Computed values

| crystal | symmetry | case | measured | method | result |
|---|---|---|---|---|---|
| TiAlCu2 | P4mm | - | - | GGA-PBEsol | lowest optical phonon at the zone centre (negative if imaginary) 178.1 cm⁻¹; resistivity from phonons at 300 K (in the basal plane) 23.82 μΩ cm; resistivity from phonons at 300 K (along c) 22.12 μΩ cm; electron-phonon coupling constant λ 0.449; electrons' mean free path at 300 K 5.569 nm |
| Zn3Ti | Fm-3m, no. 225 | - | - | PET-OMat-S (machine-learned potential) | lowest optical phonon at the zone centre (negative if imaginary) 148.6 cm⁻¹ |
| TaMoN2 | P-6m2 | - | - | PET-OMat-S (machine-learned potential) | lowest optical phonon at the zone centre (negative if imaginary) 149.9 cm⁻¹ |
| SiC (silicon carbide) | P3m1, no. 156 | -2% strain applied along the [1-100] axis | unstrained SiC (6H, P63mc): thermal conductivity = 4.9 W/(cm K) (in the basal plane, 298 K), thermal conductivity = 273 W/(m K) (single crystal, along c, 300 K, semi-insulating); unstrained SiC (hexagonal (listed as wurtzite), P63mc): thermal conductivity = 4.9 W/(cm K) | GGA-PBEsol | lowest optical phonon at the zone centre (negative if imaginary) 172.2 cm⁻¹; mean lattice thermal conductivity at 300 K 318.1 W/(m K); lattice thermal conductivity across the c axis at 300 K 368.2 W/(m K); lattice thermal conductivity along the c axis at 300 K 218.0 W/(m K); mean lattice thermal conductivity at 300 K with a single isotope of each element 358.7 W/(m K) |